DFT results

SrSnTeO6 (P312), Nb substituting for Sn, 1 in 6
functional: PBEsol
remark: doubtful: the moment doesn't fit the electron count, so bands are partly filled on this k-mesh
computed widest DOS gap near the Fermi level E_F: 2.495 eV
computed ε(lowest unoccupied) − ε(highest occupied): 0.000 eV